Simulation summary

Compound	System	Method	Remark	Equilibrium C-H bond length, charge state 0 [Å]	Harmonic ν(C-H) at charge state 0 [cm⁻¹]	Anharmonic carbon-hydrogen stretching wavenumber, charge 0 [cm⁻¹]	Harmonic vibrational frequency of the C-D stretch, charge 0 [cm⁻¹]	C-D stretch frequency including anharmonicity, defect charge 0 [cm⁻¹]
Si dangling bond (backed by two Si and one O) with added CH3 near the interface of SiO2 on Si0.75Ge0.25(001) strained to Si	d$_{int}$ = 0.8 Å (in Si$_{0.75}$Ge$_{0.25}$, from interface #2)	DFT (r2SCAN)	one site in one model; its depth differs with its charge; this method missed its lab check	1.086	3137	3024	2303	2242